DFT results

crystal  symmetry  case  method  remark  E$_{vac}$ − E$_{CBM}$ [eV]  observed
PbSb$_2$Te$_4$  R$\bar{3}$m  free-standing 2D crystal, 2L  LDA  -  4.65  -
TiSiC$_2$  P3m1  (11$\bar{2}$0) surface plane, d$_{slab}$ = 4.9 Å  HSE06  -  3.41  -
GeBi$_2$Te$_4$  R$\bar{3}$m  free-standing 2D crystal, 2L  rev-vdW-DF2  -  4.42  -
tetragonal BaO$_2$  -  (001) surface plane, d$_{slab}$ = 10.3 Å  r2SCAN  -  1.75  -
AlN  -  (11$\bar{2}$0) surface plane, d$_{slab}$ = 9.4 Å  PBE  -  2.90  AlN (P63mc): electron affinity 1.9 eV
Al3PAs2  I-4m2  (100) surface, 9.9 Å film  r2SCAN  -  4.61  -
GaScO$_3$  C2/m  (001) surface plane, d$_{slab}$ = 11.7 Å  LDA  -  4.58  -
chalcopyrite AgGaS$_2$  -  (110) surface plane, d$_{slab}$ = 8.0 Å  PBEsol  -  4.21  -
Ta$_2$O$_5$  Cmmm  (110) surface plane, d$_{slab}$ = 7.4 Å  optB88-vdW  -  3.96  Ta2O5 (phase not stated): electron affinity 3.2 eV
GeBiSbTe₄  R3m  2D sheet, 2-layer stack  rVV10  doubtful  4.36  -
Bi$_2$Sb$_2$S$_3$Te$_3$  Cm  (010) surface plane, d$_{slab}$ = 4.1 Å  PBEsol  -  3.58  -
BiIr₂NbS₈  -  V_{S}⁰ (site 5 of 8) in a sheet, simulation box of 36 atoms  r2SCAN  doubtful  5.82  -
Be3ZnS2Te2  R3m  (11-20) surface, 7.7 Å film  HSE06  -  3.01  -
TlSbPBr  R3m  (11$\bar{2}$0) surface plane, d$_{slab}$ = 6.0 Å  PBEsol  -  3.99  -
SiO$_2$  I$\bar{4}$  (110) surface plane, d$_{slab}$ = 12.5 Å  LDA  -  4.77  SiO2 (amorphous): electron affinity 0.9 eV (300 K, approximate)
CdBiO$_2$Cl  P2$_1$/m  free-standing 2D crystal, 2L  PBE+D3  -  4.02  -
AsPTe3  C2/m  sheet, 3 layers  r2SCAN  -  4.14  -
GaAl$_5$N$_6$  -  (10$\bar{1}$0) slab, approximately 9 Å in thickness, {11-20}-oriented in the parent hexagonal frame, indium in place of the outermost aluminum  HSE06  -  3.60  -
chalcopyrite AgGaSe$_2$  I$\bar{4}$2d  (110) surface plane, d$_{slab}$ = 4.2 Å  HSE06  -  3.44  -
delafossite CuInO$_2$  -  (11$\bar{2}$0) surface plane, d$_{slab}$ = 8.4 Å  PBE+D3  -  4.49  -
Bi$_2$InSbTe$_6$  Pm  free-standing 2D crystal, 2L  HSE06  doubtful  4.96  -
MgGeN$_2$  R3m  (11$\bar{2}$0) surface plane, d$_{slab}$ = 4.8 Å  r2SCAN  -  4.34  -
SnSSe  Imma  (110) surface, 8.0 Å film  r2SCAN  -  5.05  -
Si  -  (111) surface plane, film thickness: 12.6 Å, termination: H  revTPSS  -  3.87  -
Zn$_2$SeTe  R3m  (11$\bar{2}$0) surface plane, d$_{slab}$ = 8.4 Å  LDA  -  3.68  -
Ga$_8$Se$_5$Te$_2$S  -  free-standing 2D crystal  PBEsol  -  3.84  -
SnGeO$_4$  P2$_1$2$_1$2  (010) surface plane, d$_{slab}$ = 10.2 Å  PBEsol  -  6.18  -
Hg$_2$SeTe  Pmc2$_1$  (010) surface plane, d$_{slab}$ = 7.7 Å  HSE06  -  4.25  -
GeSb$_2$Te$_4$  R3m  free-standing 2D crystal, 1 monolayer  vdW-DF2  doubtful  4.19  -
Cd$_5$Se$_2$Te$_3$  Cm  (010) surface plane, d$_{slab}$ = 4.6 Å  PBE  -  3.64  -
LiAlO2  P41212  (001) surface, 4.7 Å film  HSE06@PBE  -  2.24  -
zinc-blende HgSe  -  (110) surface plane, d$_{slab}$ = 13.0 Å  r2SCAN  -  4.98  -